Al₄N₃As (space group R3̄m, No. 166)
functional: PBEsol
atomic volume: 10.8 Å^3/atom

TaNbMn2 (space group P4/mmm)
functional: vdW-DF
D(E) averaged from about 0.2 eV below to about 0.2 eV above EF: 0.320 states/eV per atom
mean Fermi speed: 4.508 10⁵ m/s